Q: What does PBEsol give for a 2-atom Al cluster on Mo(110) (lowest form found, unreacted with the surface) (remark: the same calculation in r2SCAN+rVV10 missed its lab check)?
A: The average adatom–adatom binding energy per atom of the cluster, isolated-adatom reference (positive = attractive) is 0.17 eV, the single-atom removal energy, referenced to an isolated adatom on the surface is 0.35 eV, the ΔE per atom relative to bulk metal is -0.58 eV and the binding energy per atom relative to free atoms (positive = bound) is 4.39 eV.

Task: estimate the r2SCAN+rVV10 result for Rh(111)-supported Au2 cluster (lowest-lying isomer found, unreacted with the support) (remark: this method missed its lab check; the slab's magnetism may be an artefact).
Answer: average adatom–adatom binding energy per atom of the cluster, isolated-adatom reference (positive = attractive) 0.09 eV, single-atom removal energy, referenced to an isolated adatom on the surface 0.18 eV, ΔE per atom relative to bulk metal 0.26 eV and binding energy per atom relative to free atoms (positive = bound) 3.56 eV